We ran SCAN on MoO₆W [C2/m] (remark: doubtful: it includes the strain energy of another functional's geometry) and found that its relative energy with respect to the Cmm2 (form 1) polymorph is 65.51 meV atom⁻¹.